Computed values

r²SCAN with HSE06 band edges run on K3(CO3)F (R-3c), O vacancy, in the growth that favours it most (remark: further charges may be stable) finished: formation energy in the +2 charge state with the Fermi level at the valence band maximum = -2.12 eV, formation energy in the +1 charge state with the Fermi level at the valence band maximum = -1.28 eV, formation energy in the 0 charge state with the Fermi level at the valence band maximum = 1.09 eV
r²SCAN with HSE06 band edges run on T2-MgAl2C2 (P-3m1), B on C's site, in the growth that favours it most finished: formation energy in the +2 charge state with the Fermi level at the valence band maximum = 1.82 eV, formation energy in the +1 charge state with the Fermi level at the valence band maximum = 1.39 eV, formation energy in the 0 charge state with the Fermi level at the valence band maximum = 1.75 eV, formation energy in the -1 charge state with the Fermi level at the valence band maximum = 2.41 eV